Simulation summary

Task: estimate the PBEsol on r2SCAN+rVV10 geometries result for a free-standing (010) slab of polar orthorhombic (Pca21) HfO₂ with 6 cation layers (polar axis ∥ c, 1 O_ads (peroxide)/26 Å² on each face) (remark: not checked against measurements; the bare film is only metastable).
Answer: energy to add oxygen from O₂ to the adsorbate-free film as peroxide, per added atom (negative if downhill) 0.073 eV

Task: estimate the r²SCAN result for a F-on-C substitution (FC) in 3C-silicon carbide in F4̄3m (defect charge +2, spin magnetic moment 1 μB).
Answer: dNN(F–Si) 1.80 Å and F–Si distance (2nd to 4th nearest Si atoms) 2.34 Å

Task: estimate the HSE06 on r2SCAN geometries result for interstitial palladium atom at a 30° Shockley partial dislocation in Ge (germanium) in Fd3̄m (Burgers vector 1/6⟨112⟩, line along ⟨110⟩, glide plane (111), core structure: glide set, with its core atoms paired along the line, one defect per 16.1 Å of line) (remark: not checked against measurements; an electronic state is unsure).
Answer: ground-state charge of the core-segregated defect with EF at the middle of the band gap 0.00 e and most stable charge state in the bulk with the Fermi level at mid-gap 0.00 e

Task: estimate the harmonic transition-state theory on optB88-vdW//rev-vdW-DF2 result for the HCOOH* → HCOO* + H* step on the (101̄5) facet of Ru precovered with 1.2 DMPD per nm² (1.69 nm² cell, dmpd: 2,4-dimethylpentadienyl) (remark: the same calculation in rev-vdW-DF2 missed its lab check on clean surfaces' barriers).
Answer: base-10 logarithm of the forward reaction rate constant in s⁻¹ at 200 °C 11.2, base-10 logarithm of the forward reaction rate constant in s⁻¹ at 300 °C 11.7, base-10 logarithm of the forward reaction rate constant in s⁻¹ at 400 °C 12.1 and log₁₀(k_−1/s⁻¹), reverse step, per site with θ = 1 for each reacting adsorbate, T = 300 °C -1.0

Q: What does PBEsol ΔSCF on r2SCAN+rVV10 geometries give for a C atom (in C2H6AlCl; bonded to 3 H and Al; one of 2 alike) of reacted AlMe2Cl (turned into C2H6AlClF (with F from the slab, on Si)) on Si(111) surface with each outermost Si atom capped by one F atom (at a coverage of 0.87/nm²) (remark: not checked against measurements; an idealized termination; other products may be lower)?
A: The C 1s core-level shift (CLS) referenced to C coordinated by 3 H and Al in the free AlMe2Cl molecule is -0.84 eV.

Q: What does B3LYP-D4/C-PCM with no outer waters give for [Hf(C₇H₄O₃)(OH)₂(H₂O)₃] in water (distorted capped trigonal prismatic, singlet, ligand bound by 1 carboxyl O and 1 phenolic O; ligand, in any protonation state: salicylate)?
A: The O-H bond distance (most positive H) is 0.971 Å, the zero-point vibrational energy (ZPVE) is 512.8 kJ mol⁻¹ and the ligancy of Hf is 7.

Q: What does r²SCAN give for an extra Mo atom in organosilicate glass (SiCOH) with CH2 as a quarter of its bridges (charge 0, mean over cells) (remark: the glass is a bond-switching model)?
A: The QTAIM charge of Mo at the start of migration is 1.21 e.

Task: estimate the r²SCAN result for an O atom (bonded to 2 Ga and 1 Zn; 3.56 Å from the defect) at interstitial H (charge -1; as a hydroxyl; nearest metals Ga at 2.4 Å, Ga at 2.6 Å, Ga at 2.8 Å, Ga at 2.9 Å and Ga at 3.1 Å) in amorphous gallium-zinc oxide (2:1 Ga:Zn) (remark: not checked against measurements; a learned potential made the glass; metals trap two of the electrons; without the cell's charged background, about 0.2 eV higher per unit of positive charge; with the core hole its sign may differ).
Answer: initial-state O 1s core-level shift (CLS) from the mean O binding energy in the defect-free film 0.07 eV and initial-state O 1s core-level binding energy shift relative to the same atom in the defect-free structure 0.02 eV

Q: What does HSE give for Ga replacing Hf near the interface of an amorphous HfO₂ layer on amorphous In₃GaZn₂O₈ (a-HfO₂ side, 1.9 Å from interface 1, site with 8 O nearest neighbors) (remark: one site in one model; a metastable level; includes a wider rearrangement of the stack; involves a charge at which the stack's own anions bond to each other; not converged with the cell's size; this method missed its lab check)?
A: The thermodynamic charge-state transition energy (+1/0) measured from the valence band top of amorphous In₃GaZn₂O₈ is 1.90 eV, the conduction band minimum of amorphous In₃GaZn₂O₈ minus the (+1/0) charge transition level is 0.36 eV, the thermodynamic charge-state transition energy (+1/0) measured from the valence band top of amorphous HfO₂ is 2.34 eV and the conduction band minimum of amorphous HfO₂ minus the (+1/0) charge transition level is 3.22 eV.

Q: What does r2SCAN+rVV10 on rescaled rev-vdW-DF2 geometries give for inward diffusion of N at the stepped Rh(211) surface (the most weakly bound atom of an adsorbed layer of 9.9 N atoms/nm² (7 per cell), with the others left on the surface, from its most stable site up to 2.15 Å deep to that 2.15 to 4.3 Å deep) (remark: not checked against measurements; the slab may have a lower magnetic state; a whole plane shifted sideways, so it may depend on the slab's size)?
A: The overall activation barrier Ea (not ZPE-corrected) is 1.47 eV.

Task: estimate the HSE06 on r2SCAN geometries result for an O atom (bonded to 2 In and 1 Ga; 1.79 Å from the defect) at interstitial H (charge +1; as a hydroxyl; nearest metals Ga at 2.4 Å, Ga at 2.4 Å, In at 2.8 Å, In at 2.9 Å and Ga at 3.0 Å) in amorphous indium-gallium oxide (1:1 In:Ga) (remark: such values missed their lab check; a learned potential made the glass; includes a lasting rearrangement of the glass).
Answer: nuclear quadrupole coupling constant C_Q of ¹⁷O 4.58 MHz

Task: estimate the r²SCAN result for N on O's site near the interface of amorphous Al2O3 on amorphous InGa3Zn2O8 (1.2 Å into the amorphous Al2O3 from interface 1, at a site bonded to 2 Al + 1 Ga, Fermi level at the VBM of amorphous InGa3Zn2O8, against N2 molecules and O2 molecules) (remark: one site in one model; not converged with the cell's size; not checked against measurements).
Answer: defect formation energy in charge state +1 4.04 eV